crystal  case  functional  remark  Φn(P away from electrode) − Φn(P toward electrode) [eV]
a shorted capacitor of wurtzite Al0.67Sc0.33N (0001) on W(110) and under Al(111)  8 cation planes thick, ordered alloy with zigzag chains of the rarer cation, bcc W and fcc Al strained to fit the film, abrupt single-domain model, at the bottom electrode  PBEsol on r2SCAN+rVV10 geometries  the same calculation in r2SCAN+rVV10 missed its lab check; an electrode reconstructed; includes any change in the interface's bonding  -0.54
a shorted capacitor of wurtzite Al0.67Sc0.33N (0001) between Pt(111) electrodes  8 cation planes thick, ordered alloy with zigzag chains of the rarer cation, fcc Pt strained to fit the film, abrupt single-domain model, with Mo in place of the metal of the electrode's first plane at its top interface, at the bottom electrode  TASK on r2SCAN+rVV10 geometries  the same calculation in r2SCAN+rVV10 missed its lab check; an electrode reconstructed; includes any change in the interface's bonding  -0.48